Simulation summary

crystal, space group, case, theory, remark, result, experiment
S₃Se₂SnZn₄, Imm2, -, PET-OMAD-S (machine-learned potential), -, ΔH_f -0.46 eV per atom, -
Rh2Co3Ni, C2/m, -, AM05, -, electronic DOS in a window of about ±0.2 eV centered on the Fermi energy 1.379 states/eV per atom; electron spin polarization in an energy window around E_F -26.23 %; max. atomic spin moment m_s 1.822 μ_B, -
CNbSi, P4/nmm, -, r2SCAN, -, ρ × λ parallel to the c axis 3.944 10⁻¹⁶ Ω m², -
A15 V3Sn, Pm-3n, "+1% biaxial strain in the (001) plane, other dimensions held", HSE06, without LO-TO splitting, highest phonon wavenumber at q = 0 (without LO–TO splitting) 261 cm^-1, -
V₃In intermetallic, Pm-3n, -, HSE06, -, electronic DOS in a window of about ±0.2 eV centered on the Fermi energy 0.448 states/eV per atom; electron spin polarization in an energy window around E_F -19.70 %; max. atomic spin moment m_s 0.560 μ_B, -
Ag2CuPbTe4, I-42m, -, PBEsol, without LO-TO splitting, highest phonon wavenumber at q = 0 (without LO–TO splitting) 189 cm^-1, -
Sc3S2, R-3m, -1.2% uniaxial strain along [0001], HSE06, -, calculated energy band gap 0.00 eV, -
ordered Hf₀.₅Zr₀.₅PtS₃Se, Cm, -, rVV10, doubtful, electron effective mass 0.60 m0, -
HfSi, Cmcm, -, r2SCAN, -, ΔH_f -0.85 eV per atom, HfSi (Pnma): formation enthalpy -142 kJ/mol (298 K)
Ta3Au, P4/mmm, -, TPSS, -, calculated energy band gap 0.00 eV, "Ta3Au (A15, Pm-3n): band gap 0 eV (a metal, no gap)"
CsHTe, P2₁/m, -, SG4, -, lowest zone-center optical phonon frequency (negative if imaginary) 15.55 cm^-1, -
ordered Si₀.₂₅Ge₀.₇₅, Imm2, -, r2SCAN, -, V/N 22.0 Å³ per atom, -
gold aluminum sulfide (AuAlS₂), P3m1, -, r2SCAN+D4, doubtful: it includes the strain energy of another functional's geometry, ΔH_f -0.73 eV per atom, -
O₆PbRuTe, P312, -, HSE06, -, ΔH_f -1.07 eV per atom, -
CaZnGa₃ intermetallic, I-4m2, -, HSE06, -, lowest zone-center optical phonon frequency (negative if imaginary) 67.60 cm^-1, -
KNaLi2Se2, P4mm, -, PET-MAD-S 1.6 (machine-learned potential), -, V/N 22.5 Å³ per atom, -
RuCu₃ intermetallic, Pm-3m, -, PBEsol+DMFT, -, largest persistent d-electron local moment in the paramagnet 0.306 μ_B; largest instantaneous d-electron local moment 1.517 μ_B; quasi-particle mass in units of the bare band mass 1.211, -
calcium magnesium cadmium oxide (CaMg₂CdO₄), Cmmm, "(001) biaxial strain, ε = +3%", r2SCAN+D3(BJ)-ATM, -, strain energy 18.14 meV/atom; ⟨σ_∥⟩ (tension positive) 8.081 GPa, -
HgLi₂SeSnTe₃, Cm, "ε_[010] = +0.8%, uniaxial", LDA, -, strain energy 0.227 meV/atom; applied uniaxial stress (σ > 0 for tension) 0.314 GPa, -
GeSiC, P3m1, at 6 GPa, PBEsol, -, V/N 13.2 Å³ per atom, -
calcium palladium ruthenium germanide (CaPdRuGe₂), I-4m2, -, PBEsol, -, lowest zone-center optical phonon frequency (negative if imaginary) 138.9 cm^-1, -
sodium gallium bromide (Na₄GaBr₅), I4/m, -, PET-OMat-S (machine-learned potential), without LO-TO splitting, highest phonon wavenumber at q = 0 (without LO–TO splitting) 148 cm^-1, -
Nb4Cr, I4/m, -, PBEsol, -, lowest zone-center optical phonon frequency (negative if imaginary) 155.3 cm^-1, -
Br₂ClIn, P1, -, rVV10, without LO-TO splitting, highest phonon wavenumber at q = 0 (without LO–TO splitting) 238 cm^-1, -
CNP₂V₄, P-3m1, -, PET-OMat-S (machine-learned potential), -, "second-order elastic constant C44 162.6 GPa; VRH Poisson's ratio 0.256; polycrystalline longitudinal elastic wave velocity v_l 8.264 km/s; speed of sound (shear waves, polycrystal) 4.731 km/s; Debye temperature from elastic constants 701.1 K", -
As₇B₃Ga₄, R3m, -, AM05, doubtful: it includes the strain energy of another functional's geometry, ΔH_f 0.01 eV per atom, -
C₅PbSi₄, I-4, -, r2SCAN, -, "second-order elastic constant C13 120.3 GPa; second-order elastic constant C33 355.6 GPa; second-order elastic constant C44 210.0 GPa; VRH Poisson's ratio 0.174; polycrystalline longitudinal elastic wave velocity v_l 8.747 km/s; speed of sound (shear waves, polycrystal) 5.493 km/s", -
lanthanum gallium silicide (La₂GaSi₂), P4/mbm, -, PBEsol, -, lowest zone-center optical phonon frequency (negative if imaginary) 62.48 cm^-1, -
molybdenum ruthenium iridium oxide (MoRuIrO₆), P3m1, "(0001) biaxial strain, ε = -0.5%", HSE06, -, calculated energy band gap 0.00 eV, -
silver copper chloride (AgCuCl₆), P312, -, LDA, -, V/N 19.6 Å³ per atom, -
ordered Cd₀.₅Mg₀.₅Se, Pmc2₁, -, LDA, without LO-TO splitting, highest phonon wavenumber at q = 0 (without LO–TO splitting) 296 cm^-1, -
GeO₈Sc₄, C2/m, -, LDA, -, electron effective mass 0.83 m0, -